Calculated properties

Task: estimate the r2SCAN+D3(BJ) result for a neutral Se interstitial in trigonal Pt5SSe9 in P3m1 (45-atom cell) (remark: doubtful: the cell, or its vacuum, may be too small for this result).
Answer: maximum atomic displacement in the host lattice 0.795 Å

Q: What does r2SCAN+D3(BJ) give for a neutral Sn interstitial in rhombohedral strontium tin iodide (Sr2SnI6) in R-3m (36-atom cell)?
A: The maximum atomic displacement in the host lattice is 0.265 Å.

Task: estimate the r²SCAN result for neutral interstitial B in cubic zirconium (Zr) in Fm-3m (27-atom cell).
Answer: maximum atomic displacement in the host lattice 0.084 Å

Q: What does r²SCAN give for a neutral N interstitial in orthorhombic Ti4SiN2 in Cmcm (42-atom cell)?
A: The maximum atomic displacement in the host lattice is 0.357 Å.

Q: What does r²SCAN give for neutral interstitial H in tetragonal V-Pt-Ni compound VPt4Ni3 in I4/mmm (32-atom cell) (remark: doubtful)?
A: The maximum atomic displacement in the host lattice is 0.058 Å.

Q: What does r²SCAN give for a neutral O interstitial in Sr2Ir3AgGa4 in P-4m2 (30-atom cell)?
A: The maximum atomic displacement in the host lattice is 0.314 Å.

Q: What does r²SCAN give for a neutral W-on-Ti antisite defect (site 1 of 2) in monoclinic tungsten titanium oxide (WTi3O8) in P2/m (24-atom cell) (remark: doubtful: the cells may differ in a second way, such as a distortion that only some of them made, so their differences needn't come from the stated change)?
A: The maximum atomic displacement in the host lattice is 0.180 Å.

Q: What does HSE give for neutral interstitial Ar in monoclinic HgGa2Se2Te2 in C2 (35-atom cell)?
A: The maximum atomic displacement in the host lattice is 0.620 Å.

Q: What does r2SCAN+D3(BJ) give for a neutral S interstitial in trigonal Hf3ZrS5Te3 in P3m1 (48-atom cell)?
A: The maximum atomic displacement in the host lattice is 1.046 Å.

Task: estimate the r²SCAN result for neutral interstitial N in monoclinic Ag-Cu compound Ag4Cu in C2/m (30-atom cell).
Answer: maximum atomic displacement in the host lattice 0.221 Å

Q: What does r²SCAN give for neutral interstitial O in monoclinic Sc4H11F in Cm (32-atom cell)?
A: The maximum atomic displacement in the host lattice is 1.020 Å.

Q: What does r²SCAN give for a neutral P interstitial in rhombohedral Sr2Pt6BP in R-3m (30-atom cell)?
A: The maximum atomic displacement in the host lattice is 1.002 Å.

Q: What does r²SCAN give for neutral interstitial H in tetragonal scandium tin antimonide (Sc5Sn2Sb) in I4/mcm (32-atom cell)?
A: The maximum atomic displacement in the host lattice is 0.015 Å.

Q: What does r²SCAN give for neutral interstitial Xe in trigonal RbKTeF6 in P3 (27-atom cell)?
A: The maximum atomic displacement in the host lattice is 2.013 Å.

Task: estimate the r²SCAN result for a neutral Ba interstitial in rhombohedral Ba-Mg-Ag-Zn compound BaMg2Ag4Zn in R-3m (32-atom cell).
Answer: maximum atomic displacement in the host lattice 1.440 Å

Q: What does r²SCAN give for neutral interstitial He in trigonal silver lead oxide (Ag5Pb2O6) in P-31m (39-atom cell)?
A: The maximum atomic displacement in the host lattice is 0.935 Å.

Task: estimate the r²SCAN result for a neutral P interstitial in triclinic In6AlP5Sb2 in P1 (28-atom cell).
Answer: maximum atomic displacement in the host lattice 0.792 Å

Q: What does GGA-PBEsol give for neutral interstitial C in rhombohedral Ca-Cu compound Ca3Cu4 in R-3 (28-atom cell)?
A: The maximum atomic displacement in the host lattice is 0.937 Å.

Task: estimate the r²SCAN result for a neutral Al interstitial in trigonal lanthanum platinum aluminum oxide (LaPtAlO6) in P312 (27-atom cell).
Answer: maximum atomic displacement in the host lattice 0.333 Å

Q: What does r²SCAN give for neutral interstitial C in tetragonal Zr-Pd compound ZrPd2 in I4/mmm (27-atom cell)?
A: The maximum atomic displacement in the host lattice is 0.339 Å.

Q: What does r²SCAN give for neutral interstitial H in orthorhombic ZrSi2C3 in Pmm2 (24-atom cell)?
A: The maximum atomic displacement in the host lattice is 0.196 Å.

Q: What does r²SCAN give for neutral interstitial Li in orthorhombic lanthanum nickel oxide (LaNiO3) in Imma (40-atom cell)?
A: The maximum atomic displacement in the host lattice is 0.465 Å.

Task: estimate the r²SCAN result for a neutral N interstitial in tetragonal barium calcium iridium nitride (BaCaIr2N2) in P-4m2 (24-atom cell).
Answer: maximum atomic displacement in the host lattice 0.232 Å

Q: What does HSE give for a neutral Li interstitial in RaSnF6 in R-3 (24-atom cell)?
A: The maximum atomic displacement in the host lattice is 0.473 Å.